We ran optB88-vdW on Sr4AsP11 [P1] (remark: doubtful) and found that its hole effective mass mh* harmonically averaged over directions is 0.921 mₑ.
When Ag2PbTiS2Se2 [C2] is calculated with MGGAC, the hole effective mass mh* harmonically averaged over directions is 0.319 mₑ.
When Zn5S4Te [Imm2] is calculated with PBEsol, the hole effective mass mh* harmonically averaged over directions is 0.419 mₑ, the polycrystalline shear modulus in the Voigt-Reuss-Hill approximation is 32.02 GPa, the E_Hill is 83.48 GPa, the maximum phonon frequency at Γ (simulation cell) is 329.5 cm-1, the Poisson's ratio νH in the Hill approximation is 0.304 and the longitudinal wave velocity of the polycrystalline aggregate is 4.934 km/s.
When GaAl2As3 [R3] is calculated with r2SCAN+D3(BJ), the hole effective mass mh* harmonically averaged over directions is 0.267 mₑ.